Computed values

- tetragonal Ni5NbTe2 in #139: r2SCAN+rVV10 formation energy -0.16 eV/atom
- orthorhombic CuTi3N in #63: DFT (PBEsol) formation energy -0.94 eV/atom